Relaxed structures from a DFT study of the aqueous equilibrium [Pd(C3H2O4)(H2O)2] + C3H2O4²⁻ ⇌ [Pd(C3H2O4)2]²⁻ + 2 H2O; ligand, in any protonation state: malonate

They can include metastable forms and fragments. Learned potentials proposed many of the starting structures.

A dissolved species (6 C, 4 H, 8 O and 1 Pd atoms, charge -2, singlet), relaxed in B3LYP-D4 in a continuum of water:
19
pbc="F F F"
Pd -0.242 -0.119 -0.645
O 1.631 -0.348 -1.364
C 2.438 -1.256 -0.919
O 3.567 -1.416 -1.4
C 1.975 -2.12 0.251
C 0.637 -2.823 0.041
O -0.386 -2.102 -0.287
O 0.544 -4.046 0.21
H 1.853 -1.448 1.119
H 2.745 -2.86 0.488
O -2.154 0.093 -0.025
C -2.588 1.183 0.519
O -3.774 1.316 0.852
C -1.59 2.308 0.773
C -0.79 2.747 -0.449
O -0.138 1.845 -1.108
O -0.754 3.942 -0.772
H -2.111 3.171 1.201
H -0.864 1.932 1.515

A dissolved species (6 C, 6 H, 9 O and 1 Pd atoms, charge -2, singlet), relaxed in B3LYP-D4 in a continuum of water:
22
pbc="F F F"
Pd 0.517 -0.72 -0.715
O -0.015 -0.084 -2.545
C -1.257 0.019 -2.901
O -1.576 0.391 -4.037
C -2.331 -0.304 -1.867
C -2.192 -1.667 -1.195
O -1.06 -1.964 -0.638
O -3.15 -2.448 -1.167
H -2.25 0.458 -1.071
H -3.32 -0.222 -2.328
O 1.146 -1.456 1.064
C 1.091 -0.848 2.205
O 1.5 -1.394 3.243
C 0.54 0.572 2.276
C 1.684 1.596 2.4
O 2.504 1.676 1.426
O 1.758 2.29 3.435
H -0.11 0.648 3.156
H -0.042 0.807 1.373
O 2.183 0.491 -0.781
H 2.305 0.983 0.126
H 2.077 1.177 -1.46

A dissolved species (6 C, 4 H, 8 O and 1 Pd atoms, charge -2, singlet), relaxed in B3LYP-D4 in a continuum of water:
19
pbc="F F F"
Pd 0 0 -0.001
O -0.438 -1.97 0.092
C -1.625 -2.428 -0.141
O -1.871 -3.642 -0.117
C -2.744 -1.428 -0.417
C -2.455 -0.427 -1.532
O -1.369 0.271 -1.462
O -3.264 -0.28 -2.459
H -2.89 -0.844 0.509
H -3.671 -1.966 -0.639
O 1.369 -0.271 1.461
C 2.455 0.427 1.532
O 3.263 0.28 2.459
C 2.744 1.428 0.418
C 1.625 2.428 0.141
O 0.439 1.97 -0.092
O 1.871 3.642 0.117
H 3.671 1.967 0.64
H 2.89 0.845 -0.509

A dissolved species (6 C, 6 H, 9 O and 1 Pd atoms, charge -2, singlet), relaxed in B3LYP-D4 in a continuum of water:
22
pbc="F F F"
Pd -0.51 -0.174 -0.941
O 1.269 -0.055 0.038
C 2.117 0.909 -0.019
O 1.993 1.923 -0.745
C 3.317 0.78 0.888
C 3.108 1.464 2.261
O 4.119 1.512 3.011
O 1.963 1.908 2.54
H 4.193 1.236 0.405
H 3.541 -0.281 1.076
O -2.263 -0.383 -1.902
C -3.263 -1.033 -1.396
O -4.319 -1.182 -2.022
C -3.122 -1.585 0.018
C -1.887 -2.445 0.261
O -0.726 -1.956 -0.048
O -1.999 -3.568 0.766
H -4.02 -2.153 0.281
H -3.047 -0.716 0.696
O -0.224 1.613 -1.942
H 0.661 1.92 -1.539
H -0.899 2.265 -1.687

A dissolved species with 12 outer waters (6 C, 28 H, 20 O and 1 Pd atoms, charge -2, singlet), relaxed in B3LYP-D4 in a continuum of water:
55
pbc="F F F"
Pd -0.362 -0.703 -0.245
O 1.498 -0.932 -0.985
C 2.341 -1.763 -0.476
O 3.521 -1.804 -0.869
C 1.874 -2.681 0.641
C 0.556 -3.399 0.377
O -0.485 -2.689 0.076
O 0.495 -4.631 0.483
H 1.725 -2.042 1.529
H 2.654 -3.414 0.869
O -2.257 -0.506 0.396
C -2.675 0.538 1.013
O -3.856 0.625 1.404
C -1.698 1.668 1.3
C -0.907 2.157 0.098
O -0.272 1.288 -0.621
O -0.854 3.369 -0.16
H -2.224 2.508 1.763
H -0.962 1.276 2.025
O -4.941 2.96 2.428
H -5.809 2.696 2.764
H -4.547 2.128 2.078
O 0.056 2.101 -3.317
H 0.534 2.921 -3.072
H -0.188 1.745 -2.437
O 1.778 -0.048 -3.667
H 1.204 0.753 -3.65
H 1.635 -0.445 -2.783
O 4.146 0.542 -2.283
H 4.048 -0.3 -1.782
H 3.442 0.457 -2.964
O -2.891 -3.503 1.483
H -2.152 -3.07 1.013
H -3.669 -2.911 1.362
O 1.246 4.245 -1.829
H 0.46 4.046 -1.274
H 1.911 3.621 -1.468
O -5.112 -1.827 1.209
H -5.709 -1.901 1.968
H -4.715 -0.925 1.283
O -2.027 -5.853 0.218
H -1.116 -5.483 0.248
H -2.549 -5.134 0.634
O 2.548 2.045 -0.583
H 1.657 1.668 -0.716
H 3.136 1.535 -1.193
O 2.823 0.751 1.869
H 3.417 1.267 2.432
H 2.784 1.252 1.021
O -2.225 5.296 1.298
H -1.736 4.608 0.791
H -1.74 6.116 1.124
O 5.353 -3.685 0.007
H 6.14 -3.515 -0.53
H 4.696 -3.017 -0.298

A dissolved species with 12 outer waters (6 C, 28 H, 20 O and 1 Pd atoms, charge -2, singlet), relaxed in B3LYP-D4 in a continuum of water:
55
pbc="F F F"
Pd -0.04 0.379 -0.214
O 1.95 0.161 -0.486
C 2.621 -0.806 0.039
O 3.835 -0.952 -0.19
C 1.922 -1.755 1.002
C 0.617 -2.37 0.522
O -0.26 -1.612 -0.035
O 0.396 -3.581 0.707
H 1.667 -1.163 1.898
H 2.612 -2.548 1.304
O -2.031 0.536 -0.053
C -2.682 1.633 0.146
O -3.919 1.66 0.059
C -1.923 2.882 0.566
C -0.681 3.248 -0.23
O 0.177 2.345 -0.533
O -0.481 4.441 -0.541
H -2.609 3.735 0.591
H -1.577 2.694 1.599
O 2.29 -5.328 1.73
H 1.784 -6.12 1.964
H 1.619 -4.7 1.376
O -2.805 -1.445 1.901
H -2.678 -2.352 1.54
H -2.618 -0.851 1.148
O -1.632 -0.35 -3.485
H -1.236 0.322 -2.91
H -1.955 -1.039 -2.859
O 1.983 4.714 -1.798
H 2.568 5.153 -1.162
H 1.114 4.642 -1.335
O 5.312 1.088 -1.447
H 4.573 1.6 -1.843
H 4.84 0.353 -0.998
O -2.374 -4.012 0.782
H -1.392 -3.949 0.748
H -2.645 -3.718 -0.107
O -0.609 -0.852 3.463
H -1.408 -1.083 2.928
H -0.955 -0.659 4.346
O -4.792 -0.847 -0.845
H -4.511 0.034 -0.499
H -5.198 -1.289 -0.083
O -2.199 6.505 0.118
H -1.589 5.766 -0.115
H -1.719 7.307 -0.136
O -2.516 -2.27 -1.613
H -3.289 -1.756 -1.279
H -1.772 -2.049 -1.015
O 5.306 -3.12 0.71
H 4.78 -2.347 0.403
H 6.218 -2.907 0.467
O 2.874 2.119 -2.385
H 2.551 3.013 -2.126
H 2.485 1.5 -1.736
